Simulation summary

Q: What does LAK on r2SCAN geometries give for an O atom (bonded to 2 In and 1 Ga; 2.58 Å from the defect) at interstitial H (charge -1; as H on metal; nearest metals Ga at 1.6 Å, In at 2.0 Å, Ga at 2.9 Å, Ga at 3.1 Å and Ga at 3.1 Å) in amorphous InGaZnO4 of low density (5.24 g/cm³) (remark: such values missed their lab check; a learned potential made the glass; usually not the lowest form at this charge)?
A: The C_Q(¹⁷O) is 5.02 MHz.

Q: What does LAK on r2SCAN geometries give for an O atom (bonded to 2 In and 1 Zn; 2.46 Å from the defect) at an O vacancy holding two H (charge +2; as one H on metal and a hydroxyl; the missing O was bonded to 1 In and 3 Zn; nearest metals Zn at 1.7 Å, Zn at 2.2 Å, Zn at 2.2 Å, In at 2.5 Å and Zn at 3.0 Å) in In-Ga-Zn oxide (amorphous, 2:1:3 metal atomic ratio) (remark: such values missed their lab check; a learned potential made the glass)?
A: The C_Q(¹⁷O) is 5.12 MHz.

Q: What does HSE06 on r2SCAN geometries give for an O atom (bonded to 2 In and 2 Ga at 1.86 to 2.27 Å) in In-Ga-Zn oxide (amorphous, 2:1:1 metal atomic ratio) (defect-free, melt-quenched sample 1) (remark: such values missed their lab check; a learned potential made the glass)?
A: The C_Q(¹⁷O) is 2.43 MHz.

Task: estimate the LAK on r2SCAN geometries result for an O atom (bonded to 3 Ga; 2.72 Å from the defect) at an O vacancy holding one H (charge -1; as H on metal; the missing O was bonded to 3 Ga; nearest metals Ga at 1.1 Å, Ga at 1.6 Å, Ga at 2.5 Å, Ga at 3.1 Å and Ga at 3.4 Å) in amorphous Ga2O3 (remark: such values missed their lab check; a learned potential made the glass; metals trap two of the electrons, and in HSE06 such forms are almost never as stable as charge +1).
Answer: C_Q(¹⁷O) 6.09 MHz

Q: What does r2SCAN with semicore states give for an O atom (bonded to 3 Ga at 1.88 to 1.98 Å) in indium gallium oxide (amorphous, 1 In per 1 Ga) (defect-free, melt-quenched sample 2) (remark: such values missed their lab check; a learned potential made the glass)?
A: The C_Q(¹⁷O) is 5.47 MHz.

Task: estimate the HSE06 on r2SCAN geometries result for an O atom (bonded to 3 In and 1 Zn at 1.98 to 2.39 Å) in In-Ga-Zn oxide (amorphous, 10:1:1 metal atomic ratio) (defect-free, melt-quenched sample 1) (remark: such values missed their lab check; a learned potential made the glass).
Answer: C_Q(¹⁷O) -2.17 MHz

Q: What does r²SCAN give for an O atom (bonded to 1 In, 1 Ga and 2 Zn; 3.57 Å from the defect) at interstitial H (charge -1; as a hydroxyl; nearest metals Zn at 2.4 Å, In at 2.7 Å, In at 2.8 Å, Ga at 2.8 Å and Ga at 3.0 Å) in amorphous In-Ga-Zn oxide (In:Ga:Zn = 1:3:2) (remark: such values missed their lab check; a learned potential made the glass; it may ionize in a larger cell; metals trap two of the electrons, and in HSE06 such forms are almost never as stable as charge +1; the sign means little, as η is near 1)?
A: The C_Q(¹⁷O) is -2.29 MHz and the ηQ is 0.97.

Task: estimate the HSE06 on r2SCAN geometries result for an O atom (bonded to 3 In; 2.37 Å from the defect) at interstitial H (charge +1; as a hydroxyl; nearest metals In at 2.5 Å, In at 2.8 Å, In at 2.9 Å, In at 3.1 Å and In at 3.1 Å) in amorphous In-Ga-Zn oxide (In:Ga:Zn = 3:1:1) (remark: such values missed their lab check; a learned potential made the glass).
Answer: C_Q(¹⁷O) 6.34 MHz